First-principles data

1. samarium-doped HfO₂ in the polar Pca2_1 phase, Sm on 12.5% of cation sites with compensating V_O on 3.12% of O sites, unstressed, one Hf₂₈Sm₄O₆₂ special quasi-random structure, single-domain, long axis labelled 1, positive 3 along the polarization relative to the fluorite parent phase: r2SCAN+rVV10 clamped-ion piezoelectric constant e33 0.50 C/m², internal-strain part of the piezoelectric constant e33 -1.41 C/m², clamped-ion elastic constant C33 427 GPa
2. wurtzite AlN co-doped with Li (16.7% of cation sites) and P (16.7% of cation sites), fully relaxed, single Al₃₂Li₈P₈N₄₈ SQS, single domain: r2SCAN+rVV10 clamped-ion piezoelectric constant e33 -0.39 C/m², internal-strain part of the piezoelectric constant e33 2.08 C/m², clamped-ion elastic constant C33 472 GPa
3. wurtzite ZnO co-doped with Na (4.17% of cation sites) and Sc (4.17% of cation sites), fully relaxed, single Zn₄₄Na₂Sc₂O₄₈ SQS, single domain: r2SCAN+rVV10 clamped-ion piezoelectric constant e33 -0.65 C/m², internal-strain part of the piezoelectric constant e33 2.09 C/m², clamped-ion elastic constant C33 296 GPa
4. wurtzite Al0.75Sc0.25N with B on 8.33% of the cation sites, (0001) film at +3% biaxial strain, one quasi-random Al32Sc12B4N48 cell, single domain: r2SCAN+rVV10 clamped-ion piezoelectric constant e33 -0.34 C/m², internal-strain part of the piezoelectric constant e33 3.51 C/m², clamped-ion elastic constant C33 375 GPa